Calculated properties

formula, space group, system, theory, remark, result
ordered Sr0.6Ca0.4O, "C2/m, no. 12", "barium replacing strontium (Ba_Sr) (site 2 of 2), 1 out of 9", LDA, doubtful, substitution energy E_sub 1.02 eV
(11-20) RhCo surface, "P-6m2, no. 187", slab thickness = 9.3 Å, GGA-PBE, -, work function 4.48 eV
(010) Ge3SSeTe surface, "Cm, no. 8", slab thickness = 7.9 Å, LDA, -, calculated band gap 0.76 eV
(10-10) MgPdO2 surface, "R-3m, no. 166", slab thickness = 5.3 Å, GGA-PBEsol, -, density of states N(E) averaged over approximately E_F ± 0.2 eV 0.882 states/eV per atom